Calculated properties

BiSb₃Se₆ in C2/c, monoclinic by PBEsol -> D_calc 6.946 g cm⁻³, mean nearest-neighbor separation 2.858 Å, unit-cell parameter a 7.801 Å, unit cell dimension b 21.66 Å, unit cell dimension c 6.384 Å, angle β between the conventional lattice vectors a and c 111.7 °
As₂B₇N₃Sb₂ in P1, triclinic by r2SCAN -> D_calc 5.461 g cm⁻³, mean nearest-neighbor separation 1.791 Å, unit-cell parameter a 5.418 Å, unit cell dimension b 5.468 Å, unit cell dimension c 5.481 Å, average distance from the B site to the atoms in its nearest-neighbour shell 1.803 Å
Mg₅PbS₆ in P3m1, trigonal by PBEsol -> D_calc 2.986 g cm⁻³, mean nearest-neighbor separation 2.475 Å, unit-cell parameter a 4.029 Å, unit cell dimension c 20.61 Å, Mg-site bond length averaged over the 4 nearest neighbours 2.454 Å
Au₂CuGa in P4/mmm, tetragonal by r2SCAN -> D_calc 14.16 g cm⁻³, mean nearest-neighbor separation 2.729 Å, unit-cell parameter a 4.244 Å, unit cell dimension c 3.433 Å, Au-site bond length averaged over the 12 nearest neighbours 2.820 Å
YIrAl in P-62m by PBEsol -> D_calc 9.123 g cm⁻³, mean nearest-neighbor separation 2.721 Å, unit-cell parameter a 6.937 Å, unit cell dimension c 4.037 Å, Y-site bond length averaged over the 15 nearest neighbours 3.206 Å
LaRuSi₂ in Cmcm, orthorhombic by PBEsol -> D_calc 6.582 g cm⁻³, mean nearest-neighbor separation 2.573 Å, unit-cell parameter a 4.270 Å, unit cell dimension b 16.89 Å, unit cell dimension c 4.144 Å, Ru-site bond length averaged over the 4 nearest neighbours 2.368 Å
PtSrTl₆ in P4/mmm, tetragonal by r2SCAN -> D_calc 10.63 g cm⁻³, mean nearest-neighbor separation 2.999 Å, unit-cell parameter a 4.850 Å, unit cell dimension c 10.02 Å, average distance from the Tl site to the atoms in its nearest-neighbour shell 3.188 Å
CuH4WNTe4 in I-4 by HSE06+D3 -> D_calc 5.659 g cm⁻³, mean nearest-neighbor separation 1.852 Å, unit-cell parameter a 8.880 Å, unit cell dimension c 5.775 Å, Cu-site bond length averaged over the 6 nearest neighbours 2.690 Å
Co₃Pt₂Rh in Pmm2, orthorhombic by r2SCAN -> D_calc 14.05 g cm⁻³, mean nearest-neighbor separation 2.561 Å, unit-cell parameter a 2.692 Å, unit cell dimension b 3.574 Å, unit cell dimension c 8.229 Å, Pt-site bond length averaged over the 12 nearest neighbours 2.722 Å
IrCoNi2Al4 in Pmmm by r2SCAN -> D_calc 8.090 g cm⁻³, mean nearest-neighbor separation 2.486 Å
C₅Nb₂WZr₂ in R3̄m, rhombohedral by r2SCAN -> D_calc 8.696 g cm⁻³, mean nearest-neighbor separation 2.248 Å, unit-cell parameter a 3.211 Å, unit cell dimension c 78.56 Å, Nb-site bond length averaged over the 6 nearest neighbours 2.255 Å
Sr3HfFeRuO9 in P3m1 by r2SCAN -> D_calc 6.770 g cm⁻³
Ca₂GaPd₂Sn₃ in Cm, monoclinic by r2SCAN -> D_calc 6.748 g cm⁻³, mean nearest-neighbor separation 2.800 Å, unit-cell parameter a 10.92 Å, unit cell dimension b 4.479 Å, unit cell dimension c 7.233 Å, angle β between the conventional lattice vectors a and c 90.21 °
Pt4S3SeTe4 in P3m1 by r²SCAN+rVV10 -> D_calc 9.107 g cm⁻³, mean nearest-neighbor separation 2.598 Å, unit-cell parameter a 3.670 Å, unit cell dimension c 22.91 Å, Pt-site bond length averaged over the 6 nearest neighbours 2.601 Å
HfTe in P6₃/mmc, hexagonal by r2SCAN -> D_calc 10.93 g cm⁻³, mean nearest-neighbor separation 2.903 Å, unit-cell parameter a 3.692 Å, unit cell dimension c 7.883 Å, Hf-site bond length averaged over the 6 nearest neighbours 2.903 Å
Al₄CdIr₄Rh₄Zn₃ in P4̄3m, cubic by r2SCAN -> D_calc 12.02 g cm⁻³, mean nearest-neighbor separation 2.588 Å, unit-cell parameter a 6.043 Å, Zn-site bond length averaged over the 8 nearest neighbours 2.598 Å
Pb₃Te₄Y in Cmmm, orthorhombic by PBEsol -> D_calc 7.756 g cm⁻³, mean nearest-neighbor separation 3.130 Å, unit-cell parameter a 9.687 Å, unit cell dimension b 12.67 Å, unit cell dimension c 4.258 Å, Pb-site bond length averaged over the 6 nearest neighbours 3.247 Å
PbGe3 in P3m1 by r2SCAN -> D_calc 6.569 g cm⁻³, mean nearest-neighbor separation 2.522 Å, unit-cell parameter a 3.851 Å, unit cell dimension c 16.73 Å, Pb-site bond length averaged over the 4 nearest neighbours 3.590 Å
CGe₅Si₈ in R3m, rhombohedral by r2SCAN -> D_calc 3.624 g cm⁻³, mean nearest-neighbor separation 2.295 Å, unit-cell parameter a 3.812 Å, unit cell dimension c 65.52 Å, average distance from the Ge site to the atoms in its nearest-neighbour shell 2.355 Å
Al₂STe in P4/mmm, tetragonal by r2SCAN -> D_calc 4.133 g cm⁻³, mean nearest-neighbor separation 2.777 Å, unit-cell parameter a 3.931 Å, unit cell dimension c 5.553 Å, Al-site bond length averaged over the 6 nearest neighbours 2.779 Å
CsTlHg2Sb2 in P-3m1 by PBEsol -> D_calc 7.901 g cm⁻³, mean nearest-neighbor separation 3.113 Å, unit-cell parameter a 4.850 Å, unit cell dimension c 10.13 Å, Hg-site bond length averaged over the 3 nearest neighbours 2.807 Å
C9H7N3OSe in P-1 by HSE06+D3 -> D_calc 1.825 g cm⁻³, mean nearest-neighbor separation 1.185 Å, unit-cell parameter a 6.615 Å, unit cell dimension b 8.335 Å, unit cell dimension c 9.245 Å, Se-site bond length averaged over the 2 nearest neighbours 1.899 Å
L12 Rh₃Ti, +3.6% (110) biaxial strain by r2SCAN -> D_calc 10.06 g cm⁻³, mean nearest-neighbor separation 2.651 Å, shortest Ti–neighbor distance in the first coordination shell 2.651 Å, longest Ti–neighbour distance in the first coordination sphere 2.802 Å, lattice strain Δd/d0 of the (110) planes -1.999 % [experiment: unstrained Rh3Ti (Pm-3m): density = 10.51 g/cm³]
AlCd₃O₆Sc in R3m, rhombohedral by PBEsol -> D_calc 5.745 g cm⁻³, mean nearest-neighbor separation 2.055 Å, unit-cell parameter a 3.354 Å, unit cell dimension c 44.95 Å, Cd-site bond length averaged over the 4 nearest neighbours 2.155 Å
Ag2PbS3 in Cmc21 by r2SCAN -> D_calc 5.649 g cm⁻³, mean nearest-neighbor separation 2.518 Å, unit-cell parameter a 12.51 Å, unit cell dimension b 7.176 Å, unit cell dimension c 6.801 Å, Pb-site bond length averaged over the 4 nearest neighbours 2.562 Å
SbI3 in C2/m by r²SCAN+rVV10 -> D_calc 5.037 g cm⁻³, mean nearest-neighbor separation 3.025 Å, unit-cell parameter a 7.411 Å, unit cell dimension b 12.85 Å, unit cell dimension c 7.379 Å, angle β between the conventional lattice vectors a and c 109.4 ° [experiment: SbI3 (R-3): density = 4.85 g/cm³ (299 K)]
Ag₂HgS₃SeSn in P1, triclinic by PBEsol -> D_calc 5.952 g cm⁻³, mean nearest-neighbor separation 2.482 Å
Co7Rh in Imm2 by PBEsol -> D_calc 9.829 g cm⁻³, mean nearest-neighbor separation 2.439 Å, unit-cell parameter a 2.513 Å, unit cell dimension b 16.07 Å, unit cell dimension c 4.313 Å, Rh-site bond length averaged over the 12 nearest neighbours 2.512 Å
AgCu₃Sn₄Zr₂ in C222, orthorhombic by r2SCAN -> D_calc 8.077 g cm⁻³, mean nearest-neighbor separation 2.700 Å, unit-cell parameter a 5.614 Å, unit cell dimension b 12.48 Å, unit cell dimension c 5.608 Å, Sn-site bond length averaged over the 5 nearest neighbours 2.664 Å
Ga3InN2As2 in Pm by r2SCAN -> D_calc 6.026 g cm⁻³, mean nearest-neighbor separation 2.118 Å, unit-cell parameter a 5.019 Å, unit cell dimension b 3.620 Å, unit cell dimension c 7.611 Å, angle β between the conventional lattice vectors a and c 90.73 °
SbU in P6₃/mmc, hexagonal, wurtzite starting geometry by PBEsol -> D_calc 8.265 g cm⁻³, mean nearest-neighbor separation 3.018 Å, unit-cell parameter a 5.227 Å, unit cell dimension c 6.110 Å, minimum U–neighbor distance d_min 3.018 Å [experiment: SbU (NaCl type, Fm-3m): density = 9.98 g/cm³]
Cu₅Ni in R32, rhombohedral by r2SCAN -> D_calc 9.264 g cm⁻³, mean nearest-neighbor separation 2.503 Å, unit-cell parameter a 4.341 Å, unit cell dimension c 12.40 Å, Ni-site bond length averaged over the 12 nearest neighbours 2.514 Å